First-principles data

Within LDA, Al1 Ge1 Nd1 [No. 109] (-1.2% equibiaxial strain in (001)) is found to have a strain component in the direction normal to (001) of 0.766 %.
Cl4 Cu1 Sc1 [No. 65] (at 6 GPa) was studied in PBEsol, where its lattice parameter a equals 7.902 Å, its unit-cell parameter b equals 8.210 Å, its lattice parameter c equals 3.561 Å, its density equals 3.598 g cm⁻³, its mean NN distance equals 2.387 Å and its mean bond length between the Sc site and its 6 nearest neighbours equals 2.434 Å.
Co3InPbS2 [R-3m] (-3% biaxial strain in the (0001) plane) was studied in PBEsol, where its ΔE vs. the undeformed cell equals 25.14 meV atom⁻¹ and its average in-plane stress (σ_xx + σ_yy)/2 (tensile > 0) equals -9.091 GPa.
As2 Se3 V3 [No. 189] was studied in PBEsol, where its formation energy equals -0.3 eV per atom.